First-principles data

Formula & Symmetry & Case & Method & Remark & Surface energy γ [J/m²] \\
\hline
ZrNbMn4 & P-3m1 & (10-10) surface, 8.3 Å film & PBEsol & doubtful & 2.85 \\